{"formula": "monoclinic Fe2Ir4Ni3", "sg": "C2/m, #12", "xc": "MGGAC", "remark": "not the ground state", "DOS near E_F (about ±0.2 eV) [states/eV per atom]": 0.970, "spin polarization around the Fermi energy [%]": -0.54, "highest spin magnetic moment among all atomic sites [μ_B]": 3.075}
{"formula": "tetragonal NbIrNiAl", "sg": "P42/mmc, #131", "xc": "r2SCAN", "DOS near E_F (about ±0.2 eV) [states/eV per atom]": 0.632}
{"formula": "Y3Cu2In3", "sg": "P-62m", "xc": "r2SCAN", "DOS near E_F (about ±0.2 eV) [states/eV per atom]": 0.534}
{"formula": "trigonal Cu2TiN2", "sg": "P-3m1, #164", "xc": "HISS", "DOS near E_F (about ±0.2 eV) [states/eV per atom]": 0.100, "polycrystalline shear modulus in the Voigt-Reuss-Hill approximation [GPa]": 100.4, "VRH Young's modulus [GPa]": 253.8, "elastic stiffness coefficient c11 [GPa]": 394.3, "elastic stiffness coefficient c12 [GPa]": 112.8, "elastic stiffness coefficient c13 [GPa]": 123.2}
{"formula": "MgCd3Se3Te", "sg": "Pmm2", "xc": "PBEsol", "DOS near E_F (about ±0.2 eV) [states/eV per atom]": 0.207}
{"formula": "rhombohedral Ga5N4Sb", "sg": "R3m, #160", "case": "+0.5% isotropic strain within the (0001) plane", "xc": "MS-B86bl", "DOS near E_F (about ±0.2 eV) [states/eV per atom]": 0.132}
{"formula": "trigonal W2HfS2Se4", "sg": "P3m1, #156", "xc": "HSE06+D3(BJ)", "DOS near E_F (about ±0.2 eV) [states/eV per atom]": 0.058}
{"formula": "cubic Cu3Ga", "sg": "Fm-3m, #225", "xc": "r²SCAN+SOC", "DOS near E_F (about ±0.2 eV) [states/eV per atom]": 0.258, "average Fermi velocity [10⁵ m/s]": 12.18}
{"formula": "tetragonal Cr2N", "sg": "P42/mnm, #136", "xc": "MVS", "DOS near E_F (about ±0.2 eV) [states/eV per atom]": 1.201}
{"formula": "rhombohedral LiIr2AgO6", "sg": "R3, #146", "case": "uniaxial [11-20] strain of +2%", "xc": "PBEsol", "DOS near E_F (about ±0.2 eV) [states/eV per atom]": 0.640, "E_strain [meV per atom]": 2.025, "uniaxial stress σ (positive in tension) [GPa]": 3.176}
{"formula": "tetragonal SrCu2GeO4", "sg": "I-42m, #121", "xc": "r2SCAN", "DOS near E_F (about ±0.2 eV) [states/eV per atom]": 0.109}
{"formula": "beta-Nb2C", "case": "under 6 GPa", "xc": "r2SCAN", "DOS near E_F (about ±0.2 eV) [states/eV per atom]": 0.394}
{"formula": "trigonal TiPt2S2Se4", "sg": "P3m1, #156", "xc": "r²SCAN+D3(BJ)", "DOS near E_F (about ±0.2 eV) [states/eV per atom]": 0.211}
{"formula": "Al2NAs", "sg": "R-3m", "xc": "SOGGA", "DOS near E_F (about ±0.2 eV) [states/eV per atom]": 0.310}
{"formula": "hexagonal Ru9Al", "sg": "P-6m2, #187", "case": "-1% isotropic strain within the (11-20) plane", "xc": "MS1", "DOS near E_F (about ±0.2 eV) [states/eV per atom]": 0.730}
{"formula": "cubic Fe", "sg": "Fm-3m, #225", "case": "+1.5% uniaxial deformation along [111], cell otherwise fixed", "xc": "PBEsol+SOC", "DOS near E_F (about ±0.2 eV) [states/eV per atom]": 1.670, "largest single-atom μ_orb (magnitude) [μ_B]": 0.011}
{"formula": "CoRhCl6", "sg": "R-3", "xc": "PBEsol", "DOS near E_F (about ±0.2 eV) [states/eV per atom]": 0.916, "spin polarization around the Fermi energy [%]": -48.73, "highest spin magnetic moment among all atomic sites [μ_B]": 2.450}
{"formula": "orthorhombic YP", "sg": "Cmcm, #63", "xc": "WC", "DOS near E_F (about ±0.2 eV) [states/eV per atom]": 0.109}
{"formula": "monoclinic Y4Pt4Ga", "sg": "C2/m, #12", "xc": "PBEsol", "DOS near E_F (about ±0.2 eV) [states/eV per atom]": 0.643, "polycrystalline shear modulus in the Voigt-Reuss-Hill approximation [GPa]": 28.27, "VRH Young's modulus [GPa]": 78.34, "Poisson's ratio ν_H in the Hill approximation": 0.386, "longitudinal sound speed in the polycrystalline material [km s⁻¹]": 3.789, "isotropic aggregate V_S [km s⁻¹]": 1.635}
{"formula": "hexagonal W2TiS6", "sg": "P-6m2, #187", "xc": "rVV10", "DOS near E_F (about ±0.2 eV) [states/eV per atom]": 0.214}
{"formula": "tetragonal ScAu6Bi", "sg": "P4/mmm, #123", "case": "using the ScPd6Bi cell parameters", "xc": "PBEsol", "DOS near E_F (about ±0.2 eV) [states/eV per atom]": 0.514}
{"formula": "monoclinic MnRuSi2", "sg": "P21, #4", "xc": "PBEsol", "DOS near E_F (about ±0.2 eV) [states/eV per atom]": 0.616, "spin polarization around the Fermi energy [%]": -37.77, "highest spin magnetic moment among all atomic sites [μ_B]": 0.843}
{"formula": "tetragonal Fe4Ni2InGa", "sg": "P-4m2, #115", "xc": "MS-B86bl", "DOS near E_F (about ±0.2 eV) [states/eV per atom]": 0.515, "spin polarization around the Fermi energy [%]": -12.94, "highest spin magnetic moment among all atomic sites [μ_B]": 2.812}
{"formula": "monoclinic Cr5Al", "sg": "C2/m, #12", "xc": "rev-vdW-DF2", "DOS near E_F (about ±0.2 eV) [states/eV per atom]": 0.701}